Calculated properties

An O atom (bonded to 2 In and 1 Ga; 3.71 Å from the defect) at an O vacancy holding one H (charge -1; as H on metal; the missing O was bonded to 2 In and 1 Ga; nearest metals Ga at 2.0 Å, In at 2.6 Å, In at 2.9 Å, Ga at 2.9 Å and Zn at 3.3 Å) in low-density amorphous InGaZnO4 (5.53 g/cm³) was studied in r2SCAN meta-GGA (remark: such values missed their lab check; a learned potential made the glass; metals trap two of the electrons, and in HSE06 such forms are almost never as stable as charge +1), where its electric quadrupole coupling constant C_Q of the O-17 nucleus equals 3.79 MHz and its electric-field-gradient (EFG) asymmetry η equals 0.06.